Task: estimate the r2SCAN result for diffusion of interstitial Cl in WC (tungsten carbide) in P-6m2 (at rest Cl takes a site of C and pushes that atom out) (remark: not checked against measurements; the small cell strains the interstitial, raising its energy; the small cell strains the saddle, raising its energy; a lower path may have been missed).
Answer: migration energy for three-dimensional diffusion excluding zero-point energy 4.91 eV and ZPE-corrected migration barrier for 3D diffusion 4.90 eV

Task: estimate the r²SCAN+rVV10 on rescaled r²SCAN geometries result for diffusion of interstitial P in WSi$_2$ (tungsten disilicide) in I4/mmm (on the way P takes a site of Si and pushes that atom out) (remark: not checked against measurements; reaching this path from the most stable site may cost more).
Answer: migration energy for three-dimensional diffusion excluding zero-point energy 1.53 eV and activation energy for three-dimensional migration including r2SCAN zero-point energy 1.52 eV